{"compound": "Al4Si", "space_group": "R-3m", "method": "G0W0 from r2SCAN", "inelastic lifetime τ of 2 eV electrons in the G0W0 approximation [fs]": 12.2, "inelastic mean free path (IMFP) of 2 eV electrons from G₀W₀ [nm]": 18.8, "inelastic mean free path (IMFP) of 5 eV electrons from G₀W₀ [nm]": 4.2, "τ_h at 2 eV (G₀W₀) [fs]": 13.0, "G0W0 hole inelastic mean free path at 2 eV [nm]": 18.1}
{"compound": "tricopper silicide", "space_group": "Pm-3m", "system": "start: r²SCAN", "method": "G0W0 from r2SCAN", "inelastic lifetime τ of 2 eV electrons in the G0W0 approximation [fs]": 12.3, "inelastic mean free path (IMFP) of 2 eV electrons from G₀W₀ [nm]": 12.3, "τ_h at 2 eV (G₀W₀) [fs]": 18.0, "G0W0 hole inelastic mean free path at 2 eV [nm]": 5.6, "inelastic mean free path (IMFP) of 5 eV electrons from G₀W₀ [nm]": 3.9}